First-principles data

Task: estimate the r²SCAN+rVV10 with HSE06 band edges result for ScN(100) (Fm3̄m) contacted by IrSi(101) (Pnma) (remark: this method failed a lab check: a barrier's change between two metals on one substrate).
Answer: φ_Bn -0.10 eV and φ_Bp 1.02 eV

Q: What does r2SCAN give for a-Nb₀.₆Ti₀.₄O₂.₃/4H-SiC (remark: a learned potential made the glass)?
A: The volumetric mass density of the gate dielectric is 3.504 g/cm^3 and the ε_inf (insulator) is 4.117.

Task: estimate the r²SCAN+rVV10 result for BaNbO₃(111) (Pm3̄m) deposited on YOF(0001) (R3̄m) (remark: this method failed a lab check: work of separation).
Answer: separation work 1.00 J/m2

Q: What does r²SCAN with HSE06 band edges give for the TiSi₂/Si(001) contact, with N segregated at the interface (remark: this method failed its lab check)?
A: The φ_Bn is 0.45 eV and the φ_Bp is 0.67 eV.

Q: What does r²SCAN+rVV10 with HSE06 band edges give for CuBSe₂(110) (I4̄2d) contacted by NbN(101̄0) (P6̄m2) (remark: this method failed a lab check: a barrier's change between two metals on one substrate)?
A: The φ_Bn is 1.81 eV and the φ_Bp is 0.53 eV.

Task: estimate the r²SCAN+rVV10 result for CuI(110) (F4̄3m) deposited on Sr₃GeO(100) (Pnma).
Answer: separation work 1.25 J/m2, smallest cross-interface atomic separation 2.21 angstrom and interfacial dipole 1.39 eV

Task: estimate the r2SCAN result for the VRh₃/H-terminated diamond(110) contact.
Answer: interfacial energy γ 1.38 J/m2

Task: estimate the r²SCAN+rVV10 result for VN(100) (Fm3̄m) deposited on CaCrO₄(101) (I4₁/amd).
Answer: smallest cross-interface atomic separation 1.95 angstrom and interfacial dipole 0.18 eV